According to PBEsol on HSE06 bands with spin–orbit coupling, rocksalt ZnO (biaxially strained by +1.5% in the (110) plane) has an electron mobility at 300 K (mean over directions) of 378.1 cm²/(V s), an electron mobility at 300 K (in the strained plane, on average) of 377.7 cm²/(V s) and an electron mobility at 300 K (normal to the strained plane) of 378.8 cm²/(V s). As measured, unstrained ZnO (zincite, P63mc) has an electron mobility of 200 cm²/(V s) (lattice mobility).
According to r2SCAN, zincblende CdTe [F-43m] ([110] axis strained uniaxially by +3%) has an energy relative to the unstrained cell of 3.764 meV/atom and a uniaxial stress, positive in tension of 1.134 GPa.
At the r2SCAN level, La3ZnCd2 [P4/mmm] shows a bulk modulus of 47 GPa.
At the optB88-vdW level, Hf2GaC [P6_3/mmc] shows a volume of 16.4 Å³/atom.